crystal, symmetry, case, functional, remark, result
"hydroxylated monoclinic HfO₂(1̄11) slab carrying 2.3 terminal OH groups, 2.3 bridging OH groups and 2.3 H₂O molecules per square nanometer of surface", -, "surface O atom (bonded to 2 Hf, and to Hf of the adsorbate; 1.0 Å below the adsorbate-free surface's top heavy atom) beside reacted Hf(NMe2)4 (split into C6H19HfN3 (with H from the slab, on Hf and O) and C2H7N (with H from the slab, with no bond to the surface)), areal coverage of 0.76 per square nanometer", PBEsol ΔSCF on r²SCAN+rVV10 geometries, "its lab check passed, but had no case like this; other products may be lower", BE(O 1s) relative to E_vac of the surface prior to adsorption (single-line experimental calibration) 534.78 eV; binding energy offset of the oxygen 1s photoemission peak from the substrate's own peak -0.11 eV
"Ca-site co-substituted CaTiO₃ perovskite (1 Bi + 1 Li, 8-f.u. cell)", -, "cell relaxed to zero stress, most favorable configuration found, in space group Pm", PBEsol, not checked against measurements, "lowest Γ-point optical phonon frequency (40-atom cell, no LO-TO splitting) 61 cm⁻¹; frequency of the highest zone-center optical mode (40 atoms per cell, no LO/TO splitting) 797 cm⁻¹"
gaseous BMe3(NHMe2), -, name: (dimethylamine)trimethylboron, binary-encounter-Bethe (BEB) theory on Hartree-Fock orbitals with an ωB97M-V threshold, not checked against measurements, electron ionization (EI) cross-section peak energy 74 eV
dissociation of adsorbed CO into C and O adatoms on Mo(110) with 10.7 preadsorbed F atoms per nm², -, slab area 1.12 × 10⁻¹⁴ cm² per cell, harmonic transition-state theory on optB88-vdW//rev-vdW-DF2, "the same calculation in rev-vdW-DF2 missed its lab check on clean surfaces' barriers; the layer rearranges into a higher form than its reference, and a lower one may exist; the layer has a lower arrangement that the search missed", log10 of the forward rate constant in s⁻¹ at 200 °C -1.3; log10 of the forward rate constant in s⁻¹ at 300 °C 0.9; log10 of the forward rate constant in s⁻¹ at 400 °C 2.5
otherwise clean Si(001)-2×1, -, "reaction AlCl2* → AlCl* + Cl* (decomposition of an adsorbed fragment; the group's Cl moves to a surface Si atom that is three or more bonds from its site) at neighbouring atoms of two dimers in one row (Si-AlCl2 and Si-Cl), 2.36 nm² cell", HSE06-D3(BJ)//r²SCAN+rVV10, r2SCAN+rVV10 missed its lab check on barriers; a higher saddle may lie on the way; the surface rearranged as it relaxed, "energy barrier 0.17 eV; Ea,rev 0.10 eV; overall reaction barrier, taken as the largest uphill energy difference from any earlier to any later state 0.52 eV"
"hydroxylated α-cristobalite SiO₂(101) (single silanols, 4.9 OH/nm²)", -, "band of the O-H stretch of OH bonded to Ge (one mode per cell) at the reacting site before the step Ge-O-H* + Hf(NMe2)4 → Ge-O-Hf(NMe2)3* + HNMe2 (earlier: GeCl4 binds at O-H and loses Cl as HCl, then H2O replaces the grafted group's Cl with OH, releasing HCl (three times)), computational cell 1.6 nm² in area", PBEsol, not checked against measurements, IR band intensity per simulation cell (electric field along the surface normal) 67 km/mol
an extra S atom in amorphous TaN, -, "in one cell, at the highest saddle of the easiest endless path, with nearby atoms N 1.61, Ta 2.33, Ta 2.34, Ta 2.80 Å away, without zero-point energy", r2SCAN, "not checked against measurements; the glass itself settled at a site, which makes this unsure; the glass itself settled at a saddle, which makes this unsure; a most stable site has a host atom moved to another place, and a lower one may have been missed; one hop may have a higher saddle; for H in metallic glasses such barriers are mostly above the measured ones; a learned potential made the glass", "Ea,diff 5.68 eV"
anatase TiO₂ (I41/amd) doped with Hf on 6.25% of the Ti sites (1.8×10²¹ cm⁻³), -, "periodically doped with neutral impurities, r2SCAN cell parameters from before doping, excluding SOC", r2SCAN, not checked against measurements, "shift of the valence band maximum on doping, referenced to the host atomic cores -0.021 eV; remaining spectral weight at the top of the valence band 99 %; fraction of the valence band edge state on hafnium 0.4 %; ΔEC on doping (host-core aligned) 0.032 eV; fraction of spectral weight preserved at the conduction band edge 92 %; atom-projected weight of Hf at the conduction band edge EC 0.6 %"
Ge, Fd-3m, "ordered alloy with Be on 1 of 16 Ge sites, neutral Ge15Be cell of symmetry R3m, in tension along [111], other stresses relaxed", r2SCAN, -, minimum Ge–Be distance at maximum stress among atoms that are neighbors in the unstrained crystal 2.35 Å; length of the longest original Ge–Be bond at the stress maximum 2.71 Å; shortest interatomic distance d(Ge–Ge) at the highest stress for pairs that were neighbours before straining 2.49 Å; maximum Ge-Ge distance at maximum stress among pairs that are neighbors at zero strain 2.91 Å
cubic La2O3, Ia-3, interstitial Ta, DD-RSH-CAM, a lower state may be missing; an unsure finite-size correction; a charge may not be stable; this method missed its lab check on levels, full width at half maximum of the emission band at 300 K for hole capture at charge +4 0.74 eV
rock-salt ZrN, Fm-3m, Hf on Zr's site, PBEsol, not checked against measurements, isotropic elastic dipole (positive for lattice expansion) -1.2 eV
amorphous InGaZnO_x (In/Ga/Zn molar ratio 5/1/6), -, "In atom (with a share of the trapped electrons; neighbours O at 2.11, 2.14, 2.23 and 2.51 Å; nearest metal Zn at 2.83 Å; 1.56 Å from the defect) at an O vacancy with one H 3.3 Å away (charge -1; as H on metal; the missing O was bonded to 2 In and 2 Zn; the metals nearest to the vacant site are In at 1.6 Å, Zn at 1.8 Å, Zn at 2.0 Å, Zn at 2.3 Å and Zn at 3.6 Å)", r2SCAN, "such values missed their lab check, which had only other elements; a learned potential made the glass; it may ionize in a larger cell; metals trap two of the electrons, and in HSE06 such forms are almost never as stable as charge +1", ¹¹⁵In C_Q 275 MHz; electric field gradient asymmetry parameter 0.51
monoclinic ZrO₂(1̄11) with a bridging hydroxyl coverage of 4.5 OH/nm², -, "reaction O-H* + ZrBr4 → O-ZrBr3* + HBr (first ligand exchange), slab model with a 1.33 nm² lateral cell", ωB97M-V//r²SCAN+rVV10, r2SCAN+rVV10 missed its lab check on barriers, "ΔE‡ (from the adsorbed state) 0.91 eV; ETS − E(separated reactants) -2.51 eV; Eb,rev from an intermediate state 1.13 eV; maximum uphill energy along the full pathway through desorption, from any state to any later one 1.42 eV"
amorphous In-Ga-Zn oxide (In:Ga:Zn = 4:2:3), -, "In atom (bonded to 5 O; 3.19 Å from the defect) at an O vacancy with one H 2.8 Å away (charge -1; as H on metal; the missing O was bonded to 3 In; the metals nearest to the vacant site are In at 1.9 Å, In at 2.0 Å, In at 2.5 Å, In at 3.1 Å and In at 3.2 Å)", r2SCAN, "not checked against measurements; a learned potential made the glass; metals trap two of the electrons, and in HSE06 such forms are almost never as stable as charge +1; without the cell's charged background, about 0.2 eV higher per unit of positive charge; with the core hole its sign may differ", initial-state In 1s core-level shift (CLS) from the mean In binding energy in the defect-free film 0.10 eV; initial-state ΔBE(In 1s) vs. the same atom without the defect 0.15 eV
W vacancy near the interface of amorphous HfO₂ on monolayer WSe₂, -, "3.2 Å into the monolayer WSe2 from interface 2, at a site bonded to 6 Se, Fermi level at the VBM of monolayer WSe2, against bcc W", r²SCAN+rVV10, one site in one model; the carrier is trapped on other atoms nearby; not checked against measurements, defect formation energy in charge state -1 5.35 eV
one CO molecule on free-standing graphene with a six-atom pore (one ring), -, -, r²SCAN+rVV10, r2SCAN+rVV10 missed its lab check on the few such cases measured; the molecule can also react with the sheet, adsorption energy E_ads in the physisorbed state (negative when bound) -0.140 eV
decomposition of adsorbed Al(CH₃)₃ to adsorbed Al(CH₃)₂ and adsorbed CH₃ on Ru(0001) with 11.8 preadsorbed F atoms per nm², -, slab area 1.02 × 10⁻¹⁴ cm² per cell, harmonic transition-state theory on rev-vdW-DF2, "this method missed its lab check on clean surfaces' barriers; any barrier to entering the layer is left out; no saddle, as the path falls straight to the products; may be too fast, as any rise to the separated fragments isn't counted", "log10 of the reactive sticking coefficient at 300 °C, neglecting site blocking by the layer 0.0"
Th diffusion along the coincidence interface of Ir(111) with Si-terminated 3C-SiC(111), -, "matched at 4:3 surface cells, rotated by 30°, SiC strained by 1.9% and 1.9%", PBEsol, the same calculation in r2SCAN missed its lab check; an idealized interface, "Q along [1̄01] (formation + migration) 4.25 eV; Q along [12̄1] (formation + migration) 4.25 eV; activation energy in the easiest direction minus the bulk value 0.87 eV; activation energy in the easiest direction minus the bulk value, plus the segregation energy -0.92 eV"
Cu_Ga near the a-HfO₂/a-InGaZnO₄ interface, -, at a depth of 3.1 Å in amorphous InGaZnO₄ from interface 1, TASK, one site in one model, 0/-1 CTL referenced to the VBM of amorphous InGaZnO₄ 1.37 eV
Pt, Fm-3m, Hf on Pt's site at the top of the slip by 1/6[11-2] on (111), r2SCAN, not checked against measurements, "E_seg at the site nearest the fault plane, negative for binding -0.103 eV; ΔE_seg (most favorable site near the fault, negative = segregation favored) -0.136 eV; change in fault energy per 1% of sites, estimated for a dilute random solid solution -10.2 mJ/m²"
ZrB2, P6/mmm, "Zn migration by the vacancy mechanism, on Zr's site, paired with a vacancy of Zr", r2SCAN, -, Bader charge on Zn in the most stable configuration 0.67 e; magnetic moment of the zinc atom in the minimum-energy configuration 0 μ_B; defect relaxation volume in the ground state -4.3 Å³; shortest Zn–B interatomic distance in the most stable configuration 2.18 Å; shortest Zn–Zr interatomic distance in the most stable configuration 2.83 Å
AlH on Al-terminated Ni₂Al₃(101̄1), -, -, rev-vdW-DF2, -, "Bader charge on the adsorbate (net) 0.25 e; work-function difference between the surface with and without the adsorbate, one adsorbate per 1.21 nm² 0.42 eV; largest harmonic frequency of the adsorbed species 1834 cm⁻¹"
amorphous In-Ga-Zn oxide (In:Ga:Zn = 1:3:6), -, "O atom (neighbours Ga at 1.87 Å (which has 4 O), Zn at 1.99 Å (4 O), Zn at 2.02 Å (4 O), Zn at 2.26 Å (3 O); 3.45 Å from the defect) at an O vacancy (charge 0; the missing O was bonded to 4 Zn; nearest metals Zn at 1.6 Å, Zn at 1.8 Å, Zn at 1.8 Å, Zn at 2.9 Å and Zn at 3.1 Å), 1 eV broadening, energy scale calibrated to ZnO's measured peak", r²SCAN with a full core hole, such values missed their lab check; a learned potential made the glass, "E_onset (O K-edge, σ = 0.25 Mb) 532.21 eV; O K-edge XAS centroid (528–548 eV) 538.44 eV; position of the only O K-edge absorption peak 536.6 eV"
amorphous InGaZnO_x (In/Ga/Zn molar ratio 3/2/1), -, "In atom (bonded to 4 O; to 6 O without the defect; 3.55 Å from the defect) at an O vacancy (charge +2; the missing O was bonded to 1 In and 2 Ga; nearest metals Ga at 1.9 Å, Ga at 2.1 Å, In at 2.1 Å, In at 3.3 Å and Ga at 3.5 Å)", LAK on r²SCAN geometries, "such values missed their lab check, which had only other elements; a learned potential made the glass; includes a lasting rearrangement of the glass; the sign means little, as η is near 1", ¹¹⁵In C_Q -342 MHz